Formula  System  Functional  Remark  Result
methylated amorphous SiO2 (a model of SiOCH), with 2.8 Si-CH3 and 1.4 OH per nm²  reaction O-H* + Mo(NtBu)2(NMe2)2 → O-Mo(NtBu)(NHtBu)(NMe2)2* (Mo(NtBu)2(NMe2)2 = bis(tert-butylimido)bis(dimethylamido)molybdenum), 1.45 nm² cell  optB88-vdW//r²SCAN+rVV10  r2SCAN+rVV10 missed its lab check on barriers; one patch of a glass that a learned potential made; the slab may have a lower form  ΔE‡ (from the adsorbed state) 0.35 eV; ΔE$_{TS}$ (vs. separated reactants) -0.98 eV
Si(111) surface with Br termination  reaction H(g) + Br* → HBr(g) (abstraction by a radical) at a surface Si atom, 1.15 nm² cell  HSE06-D3(BJ)//r²SCAN+rVV10  r2SCAN+rVV10 missed its lab check on barriers; a structure isn't fully relaxed; its electronic state is in doubt  transition-state energy relative to the adsorbed state 0.00 eV; relative energy of the transition state (zero = separated reactants) -0.32 eV; ΔE‡_rev (adsorbed products) 0.37 eV